Simulation summary

We ran WC on TiSi₂C₃ [P6₃mc, #186] (remark: doubtful: it includes the strain energy of another functional's geometry) and found that its formation energy per atom is -0.13 eV atom⁻¹.

We ran PBEsol on Zr₂NbVN₄ [P3m1, #156] and found that its formation energy per atom is -1.48 eV atom⁻¹.

We ran PBEsol on La₂Pt₂Al [Immm, #71] and found that its formation energy per atom is -1.01 eV atom⁻¹.

We ran r2SCAN+SOC on SrCaBr4 [Cmmm] and found that its formation energy per atom is -2.46 eV atom⁻¹.

We ran r2SCAN+D4 on Rb2BaSrI6 [R3] (remark: doubtful: it includes the strain energy of another functional's geometry) and found that its formation energy per atom is -2.09 eV atom⁻¹.

We ran HSE06 on In2Ga3N3As2 [R3m] and found that its formation energy per atom is 0.01 eV atom⁻¹.

We ran HSE06 on Au₂Al₂SSe₃ [C2, #5] and found that its formation energy per atom is -0.64 eV atom⁻¹.

We ran r2SCAN on MnAl₂Pd₉ [P3̄m1, #164] and found that its formation energy per atom is -0.53 eV atom⁻¹.